Simulation summary

We ran transition-state theory on optB88-vdW//r2SCAN+rVV10 on the reaction Hf(NMe2)4 → C8H23HfN4* + H* (by C-H scission; Hf(NMe2)4 = tetrakis(dimethylamido)hafnium) at a full inhibitor layer of octylphosphonic acid (bound by OctPO3H2 → PC8H18O3* + ½ H2; 5.4 per nm²), less one molecule per cell, on clean W(110) (1.48 nm² slab cell, gas phase at 10 Pa) (remark: not checked against measurements; from a constrained structure, not a true saddle; the final products' energy is unknown; the inhibitors move aside, over an unknown barrier; the reference layer relaxed to a lower form; with estimated vibrations) and found that its common logarithm of the net per-site reaction rate in s⁻¹ at 150 °C, competition from other reactions ignored is -77.8, its common logarithm of the net per-site reaction rate in s⁻¹ at 250 °C, competition from other reactions ignored is -64.2 and its common logarithm of the net per-site reaction rate in s⁻¹ at 350 °C, competition from other reactions ignored is -55.0.
When the reaction Ru(acac)2(CO)2 → Ru(acac)(CO)2* + acac* (Ru(acac)2(CO)2 = bis(acetylacetonato)dicarbonylruthenium) at a full inhibitor layer of aniline (bound by aniline → C6H6N* + ½ H2; 5.4 per nm²), less one molecule per cell, on clean Cu(111) (in-plane cell area 1.48 nm²) is calculated with r2SCAN+rVV10 (remark: a surface atom is drawn up, over an unknown barrier; an unconfirmed saddle; the inhibitors move aside, over an unknown barrier), the min of the two reacting Ru-O distances at the TS is 2.11 Å, the TS Ru···O distance, longer reacting contact is 2.76 Å, the TS bond length of the reacting Ru–Cu pair is 2.47 Å and the TS bond length of the reacting O–Cu pair is 1.99 Å.
When H2O adsorbed on a full inhibitor layer of (diethylamino)trimethylsilane (bound by SiMe3(NEt2) → SiC7H18N* + ½ H2; 1.9 per nm²) on clean Ru(0001) (in-plane cell area 1.57 nm²) is calculated with r2SCAN+rVV10 (remark: this method missed its lab check on layers' densities and losses; includes a rearrangement of the surface), the non-dissociative adsorption energy (negative if bound) is -0.17 eV.
We ran transition-state theory on rev-vdW-DF2//r2SCAN+rVV10 on the reaction [O]* + Mo(cht)(CO)3 → [O]Mo(cht)(CO)2* + CO (Mo(cht)(CO)3 = tricarbonyl(cycloheptatriene)molybdenum) at a full inhibitor layer of acetic acid (bound by AcOH → C2H3O* + O* + ½ H2; 3.9 per nm²) on bare Mo(110) (1.54 nm² cell, gas at 10 Pa) (remark: not checked against measurements; a spectator ligand has slipped on or left its metal; from a constrained structure, not a true saddle; with estimated vibrations) and found that its common logarithm of the net per-site reaction rate in s⁻¹ at 150 °C, competition from other reactions ignored is -12.9, its common logarithm of the net per-site reaction rate in s⁻¹ at 250 °C, competition from other reactions ignored is -10.5 and its common logarithm of the net per-site reaction rate in s⁻¹ at 350 °C, competition from other reactions ignored is -9.3.
When the reaction MoO2(acac)2 → C10H13MoO6* + H* (by C-H scission; MoO2(acac)2 = bis(acetylacetonato)dioxomolybdenum) on clean Pt(111) (1.67 nm² slab cell, gas phase at 10 Pa) is calculated with transition-state theory on r2SCAN+rVV10 (remark: this method missed its lab check on sticking probabilities; its electronic state is in doubt), the Arrhenius activation energy for reaction from the adsorbed state (250 °C) is 0.85 eV, the base-10 logarithm of the Arrhenius A factor for reaction from the adsorbed precursor state in s⁻¹ at 250 °C is 15.4, the base-10 logarithm of the unimolecular rate constant from the adsorbed state in s⁻¹ at 250 °C is 7.2, the log10 of the backward rate constant (s⁻¹) at 250 °C is 2.5 and the lg of the reactive collision probability at the surface at 250 °C is 0.0.
We ran transition-state theory on optB88-vdW//r2SCAN+rVV10 on the reaction C4H9S* + H* → BuSH at a full inhibitor layer of butanethiol (bound by BuSH + NH2* → C4H9S* + NH3; 3.8 per nm²) on aminated m-HfO$_{2}$(001) with 3.8 bridging NH$_{2}$/nm² and 3.8 bridging OH/nm² (in-plane cell area 1.06 nm²) (remark: r2SCAN+rVV10 missed its lab check on layers' densities and losses; the slab has a lower form) and found that its Arrhenius activation energy for desorption of the gaseous product at 250 °C is 1.23 eV and its log10(k$_{des}$/s⁻¹) of the gaseous product at 250 °C is 6.1.
We ran transition-state theory on HSE06-D3(BJ)//r2SCAN+rVV10 on the reaction ZnEt2 → ZnEt* + Et* (ZnEt2 = diethylzinc) on amorphous Al2O3 with 7.2 OH per nm² (1.11 nm² cell, gas at 10 Pa) (remark: r2SCAN+rVV10 missed its lab check on sticking probabilities; an approximate top, which may be no true saddle; one patch of a glass that a learned potential made; other bonds change too; the product can fall back, so it assumes a further step that takes 1 s; the slab has a lower form; with estimated vibrations) and found that its common logarithm of the net per-site reaction rate in s⁻¹ at 150 °C, competition from other reactions ignored is -11.6, its common logarithm of the net per-site reaction rate in s⁻¹ at 250 °C, competition from other reactions ignored is -11.9, its common logarithm of the net per-site reaction rate in s⁻¹ at 350 °C, competition from other reactions ignored is -12.3 and its common logarithm of the net per-site reaction rate in s⁻¹ at 450 °C, competition from other reactions ignored is -12.5.
When the reaction [C4H10Si]H* + MoO2Cl2 → [C4H10Si]MoO2Cl* + HCl at a full inhibitor layer of butylsilane (bound by SiH3(nBu) → SiC4H11* + ½ H2; 5.6 per nm²), less one molecule per cell, on TiN (100), bare (1.78 nm² slab cell, gas phase at 10 Pa) is calculated with transition-state theory on r2SCAN+rVV10 (remark: not checked against measurements; from a constrained structure, not a true saddle; the rate leaves out the wait in a deeper state, so may be far too fast; the reference layer relaxed to a lower form; the top may be a constrained point on the way into the layer; with estimated vibrations), the base-10 logarithm of the Arrhenius A factor for reaction from the adsorbed precursor state in s⁻¹ at 400 °C is 12.2.
We ran optB88-vdW//r2SCAN+rVV10 on the reaction O-[C3H9Si]* + Ni(dmap)2 → O-Ni(dmap)* + [C3H9Si]dmap (Ni(dmap)2 = bis(1-dimethylamino-2-propoxo)nickel) at a full inhibitor layer of (dimethylamino)trimethylsilane (bound by SiMe3(NMe2) + H* → SiC3H9* + C2H7N; 2.8 per nm²), less one molecule per cell, on OH-terminated amorphous SiO$_{2}$ (4.1 OH nm⁻²) (in-plane cell area 1.45 nm²) (remark: not checked against measurements; its electronic state is in doubt; one patch of a glass that a learned potential made; the slab has a lower form) and found that its reaction energy to the adsorbed products, relative to the separated reactants is 1.23 eV.
We ran transition-state theory on optB88-vdW//r2SCAN+rVV10 on the reaction [C7H5O2]* + MoO2Cl2 → Cl* + [C7H5O2]MoO2Cl at a full inhibitor layer of benzoic acid (bound by PhCOOH + NH2* → C7H5O2* + NH3; 4.3 per nm²), less one molecule per cell, on amorphous Si3N4 with 4.3 NH2 and 4.3 NH per nm² (1.16 nm² cell, gas at 10 Pa) (remark: not checked against measurements; an unconfirmed saddle; its edge-sharing tetrahedra may be unusually reactive; one patch of a glass that a learned potential made; the slab has a lower form; with estimated vibrations) and found that its common logarithm of the net per-site reaction rate in s⁻¹ at 250 °C, competition from other reactions ignored is -12.7, its common logarithm of the net per-site reaction rate in s⁻¹ at 400 °C, competition from other reactions ignored is -10.0 and its common logarithm of the net per-site reaction rate in s⁻¹ at 550 °C, competition from other reactions ignored is -8.3.
We ran r2SCAN+rVV10 on the reaction Si-H* + Hf(NEtMe)4 → Si-NEtMe* + HfH(NEtMe)3 (Hf(NEtMe)4 = tetrakis(ethylmethylamido)hafnium) on H-terminated 4H-SiC(0001) (one H per surface Si atom) (in-plane cell area 1.56 nm²) (remark: on the hexagonally stacked one of this polytype's two terraces) and found that its d(Si–N) of the new bond in the product is 1.74 Å.
When HfCl4 adsorbed on a full inhibitor layer of 3-hexyne (bound by hexyne + H* → C6H11*; 2.8 per nm²), less one molecule per cell, on wurtzite CoO(0001) with 5.7 bridging OH per nm² (a model of native cobalt oxide) (in-plane cell area 1.40 nm²) is calculated with transition-state theory on optB88-vdW//r2SCAN+rVV10 (remark: not checked against measurements; this method nearly closes the oxide's gap; with estimated vibrations), the Arrhenius desorption activation energy of the intact molecule at 250 °C is 2.87 eV, the common logarithm of k$_{des}$ in s⁻¹ for the molecularly adsorbed species leaving intact at 150 °C is -16.3, the common logarithm of k$_{des}$ in s⁻¹ for the molecularly adsorbed species leaving intact at 250 °C is -9.8 and the common logarithm of k$_{des}$ in s⁻¹ for the molecularly adsorbed species leaving intact at 350 °C is -5.3.